At the r²SCAN+U level, Pb2Cu(PO4)2 (P-1, no. 2) shows a K_0 of 64 GPa. According to r2SCAN, Heusler Rh2MnGe (Fm-3m) has a K_0 of 208 GPa. At the HSE06 level, CuIn3Sb2Te2 (P-4m2) shows a calculated bandgap energy of 0.6 eV. At the r2SCAN level, Y4Ni3Ge (Pmm2, no. 25) shows an rms Fermi velocity of 3.05 10⁵ m/s, an ω_p (E ∥ a) of 3.25 eV, an intraband plasma frequency for b-axis polarisation of 3.45 eV and a plasma energy along the c direction of 1.70 eV. At the Boltzmann equation in r²SCAN, with Ba's mass set to 40 level, BaY2PdO5 (P4/mbm, no. 127) (temperature: 300, mass of: Ba, mass: 40.0) shows a κ_l,avg (300 K, BTE, r2SCAN, mass of one element modified) of 3.71 W/(m K), a r2SCAN Boltzmann-transport lattice thermal conductivity κ_l along the best-conducting direction at 300 K after mass substitution on one element of 4.79 W/(m K), a κ_lat along the lowest-conductivity axis (T = 300 K, BTE, r²SCAN, mass of one atomic species changed) of 3.17 W/(m K), a lattice thermal conductivity anisotropy κ_max/κ_min at 300 K with one element's mass changed (BTE, r2SCAN) of 1.51, an orientationally averaged lattice thermal conductivity κ_l at 300 K with monoisotopic elements and mass substitution on one species (Peierls–Boltzmann equation, r2SCAN) of 3.73 W/(m K) and a r²SCAN BTE mode-averaged phonon linewidth normalized by frequency at 300 K with mass substitution on one element of 3.08 %. According to DD-r²SCANH with spin-orbit coupling, SrAgP (P63/mmc) has a DD-r2SCANH minimum direct gap minus fundamental gap of 0.00 eV. Experiment gives CaCoSi2O6 (C2/c) a static permittivity of 8.94 (ceramic, at 1 MHz, 93.6% dense, not porosity corrected). According to r²SCAN+U, with HSE06's ε∞, clinopyroxene CaCoSi2O6 has a static relative permittivity of 8. According to r2SCAN, a gallium orthotantalate(112) slab (Pnc2, no. 30) has a surface energy per unit area of 1.4 J/m^2. At the PBEsol level, Pd3AgBi (P21/m) shows a calculated density of 12.55 g/cm³, a formation energy ΔE_cp relative to the most competing phases of 20 meV atom⁻¹ and a Fermi-level density of states of 0.47 per eV per atom. In the lab, ThO2 (Fm-3m) shows a formation enthalpy of -293.2 kcal/mol (face-centered cubic, 298 K). At the r2SCAN level, ThO2 (Fm-3m) shows a heat of formation of -4.2 eV per atom. Experimentally, ZrSiO4 (I41/amd) has a refractive index of 1.923 (zircon, at 589.3 nm, 293 K) and a size of the birefringence of 0.059 (zircon, high-type zircon). At the PBE0, of the electrons alone, at long wavelengths level, zircon-type ZrSiO4 shows a real part of the refractive index of 1.915 and a birefringence magnitude of 0.056. At the r²SCAN+U level, Ba2CaCoCr2F14 (C2/c, no. 15) shows a cell volume per atom of 13 Å³/atom.